Formula, Functional, "Shortest Ti-Si distance (adsorbate Ti, surface Si) [Å]", Shortest Ti_ads–Ti_surf distance [Å], "Shortest C-Si distance (adsorbate C, surface Si) [Å]", d_Ti–C of the adsorbed species [Å], C–C bond distance in the adsorbate [Å], d_Ti–O of the adsorbed species [Å]
Ti(CH3C(CH3)O) adsorbed on Si-terminated C54-TiSi2(111), rev-vdW-DF2, 2.48, 2.70, 2.37, 2.35, 1.52, 1.84